DFT results

In0.75Ga0.25As0.75Sb0.25/InAs on InAs(001) by HSE06 + spin-orbit coupling => electron barrier from the first layer into the second -0.061 eV, hole barrier from the first layer into the second 0.223 eV, theoretical first layer's gap 0.137 eV, theoretical second layer's gap 0.300 eV
MoSSe on WSSe by HSE06 with r²SCAN's spin-orbit shift => theoretical lower sheet's gap 1.904 eV, theoretical upper sheet's gap 1.938 eV
AgLaOS(001) [P4/nmm]/Ca2Si(001) [Pnma] heterointerface by r²SCAN+rVV10 with HSE06 band edges => valence offset (film less substrate) -1.43 eV, conduction offset (film less substrate) 0.29 eV
Pt/InGaAs2(110) by r²SCAN with HSE06 band edges (remark: this method failed a lab check: a barrier's change between two contacts on one III–V crystal; this method failed a lab check: a barrier's change between two nitrides or other such compounds on Si or Ge) => electron barrier 0.10 eV, hole barrier 0.42 eV
PrMg2(110) [Fd-3m]/Y3Al5O12(110) [Ia-3d] interface by r²SCAN+rVV10 with HSE06 band edges (remark: this method failed a lab check: a barrier's change between two metals on one substrate; 4f levels left out) => electron barrier 1.43 eV, hole barrier 4.82 eV
monolayer PdS2 on Ni(111) by r²SCAN+rVV10 (remark: the sheet didn't stay whole) => unrelaxed work of separation 2.239 J/m², spacing 1.886 Å, work function of the contact 4.990 eV, change of vacuum level on adding the sheet 0.292 eV
In in place of Si at the interface of ScSi(010) on Si(001), 1.69×10¹⁴ per cm² by hybrid DFT (HSE06) (remark: a nearly equal site gives another shift; the Fermi level reaches a band edge; a lone dopant may differ; an idealized interface; the same calculation in r2SCAN failed its lab check) => electron barrier 0.09 eV, hole barrier 1.06 eV
vertical GaS/PtSe2 heterostructure of monolayers by HSE06 with r²SCAN's spin-orbit shift => theoretical lower sheet's gap 1.741 eV, theoretical upper sheet's gap 3.297 eV
GaS(0001) [P63/mmc]/FeP2(010) [Pnnm] by r²SCAN+rVV10 => work of separation 0.26 J/m², shortest distance across 3.35 Å, interface dipole -0.10 eV
interface between Hf0.7Ti0.3O2 and 4H-SiC by dielectric-dependent PBE0 (remark: a learned potential made the glass) => theoretical insulator gap 5.290 eV
HoHg(111) [Pm-3m]/HgI2(001) [P42/nmc] interface by r²SCAN+rVV10 with HSE06 band edges (remark: this method failed a lab check: a barrier's change between two metals on one substrate; 4f levels left out) => electron barrier 0.21 eV, hole barrier 1.55 eV
P4/mbm Mo3B2(100) on I41/amd Sn(100) by r²SCAN+rVV10 => work of separation 3.28 J/m², shortest distance across 2.65 Å, contact potential -0.33 eV
Ru(0001)–Ta-ended tungsten carbide-type TaN(0001) interface by r²SCAN+rVV10 => work of separation 6.11 J/m², work of adhesion (at most twice the metal's surface energy) 6.11 J/m², contact angle 28 degrees, spacing 2.34 Å
vertical HfNI/HgI2 heterostructure of monolayers by HSE06 with r²SCAN's spin-orbit shift => theoretical lower sheet's gap 2.560 eV, theoretical upper sheet's gap 1.367 eV
Ti2Ga/InAlP2(110) by DFT (r2SCAN) => interface energy 0.08 J/m²
the interface of MoSi2(001) on Si(110) by DFT (r2SCAN) (remark: an idealized interface; this method failed its lab check) => electron barrier 0.54 eV, hole barrier 0.24 eV
crystalline Zr3TaN4 on amorphous ZrO2 with 7 O/nm² between them by DFT (r2SCAN) (remark: a learned potential made the glass; this method failed its lab check) => effective work function 4.093 eV
ZrNi2Si2/In2AsP(001) by r²SCAN with HSE06 band edges (remark: this method failed its lab check) => electron barrier 0.10 eV, hole barrier 0.65 eV
Cr(100) [Im-3m]/MgRh2O4(100) [Fd-3m] by r²SCAN+rVV10 => shortest distance across 1.91 Å, interface dipole -0.55 eV
InGaSb (6.25% In)/AlAsSb (87.5% Sb) heterostructure, pseudomorphic on GaSb(001) by HSE06 + spin-orbit coupling => electron barrier from the first layer into the second 0.480 eV, hole barrier from the first layer into the second 0.529 eV, theoretical first layer's gap 0.499 eV, theoretical second layer's gap 1.508 eV
(010)-oriented ScSi contact on (001)-oriented silicon, with germanium substituted for silicon at the interface, 1.69×10¹⁴/cm² by DFT (r2SCAN) (remark: an idealized interface; this method failed its lab check) => energy relative to the main interface site (in place of Si, in the interior of Si) 0.16 eV, energy relative to the main interface site (in place of Si, in the seventh atomic layer of Si) 0.16 eV, energy relative to the main interface site (in place of Si, in the third atomic layer of Si) 0.21 eV, energy relative to the main interface site (in place of Si, in the second atomic layer of Si) 0.20 eV, energy relative to the main interface site (in place of Si, in the first atomic layer of Si) 0.00 eV, energy relative to the main interface site (in place of Si, in the third atomic layer of ScSi) 0.08 eV
N_C substitutional impurity at the interface between TiC(111) and 4H-SiC(000-1), 3.05×10¹⁴/cm² by DFT (r2SCAN) (remark: the cell has a built-in field; a lone dopant may differ; an idealized interface; this method failed its lab check on Si and Ge) => electron barrier 0.45 eV, hole barrier 2.15 eV
interface between Al0.6Zr0.4O1.46N0.16 and InAs by DFT (r2SCAN) (remark: a learned potential made the glass; this method failed its lab check) => insulator density 4.093 g/cm³, insulator's optical permittivity 3.715
amorphous SiO2/largely crystalline HfO2 with a mixed oxide layer of 75% Ga and 25% Y by DFT (r2SCAN) (remark: a learned potential made the glass) => threshold shift -0.030 V, added thickness 2.205 Å, energy per cation from its crystalline oxide 0.161 eV